Calculated properties

formula & space group & functional & result & experiment \\
\hline
OsZrBa₃O₇ & I4mm, No. 107 & PBEsol & D_calc 7.519 g/cm³; mean NN distance 2.204 angstrom; unit-cell parameter a 4.065 angstrom; cell length c 21.53 angstrom; average distance from the Ba site to the atoms in its nearest-neighbour shell 2.840 angstrom & - \\
YP & P6₃/mmc, No. 194 & PBEsol & D_calc 3.681 g/cm³; mean NN distance 2.740 angstrom; unit-cell parameter a 4.746 angstrom; cell length c 5.545 angstrom; shortest Y–X distance (X any atom) 2.740 angstrom & YP (Fm-3m): density 4.32 g/cm³ (X-ray) \\
NbZrGe2Si8 & Amm2 & r2SCAN & D_calc 4.403 g/cm³; mean NN distance 2.505 angstrom; unit-cell parameter a 7.229 angstrom; lattice constant b 3.548 angstrom; cell length c 16.29 angstrom; mean bond length between the Ge site and its 10 nearest neighbours 2.985 angstrom & - \\
TaZrSi₂ & P2₁/m, No. 11 & PBEsol & D_calc 8.507 g/cm³; mean NN distance 2.536 angstrom; unit-cell parameter a 5.127 angstrom; lattice constant b 3.762 angstrom; cell length c 6.648 angstrom; β (conventional cell) 91.41 deg & - \\